Simulation summary

| Crystal | Symmetry | Case | Functional | Remark | Result |
|---|---|---|---|---|---|
| LaZnPO | #129 | (100)-oriented surface, 6.0 Å film | BEEF-vdW | doubtful: it includes the strain energy of another functional's geometry | surface energy per unit area 0.97 J/m2 |
| Pt5Al | C2/m | (100) surface, 22.9 Å film | r2SCAN | - | D(E) averaged from about 0.2 eV below to about 0.2 eV above E_F 0.772 states/eV per atom |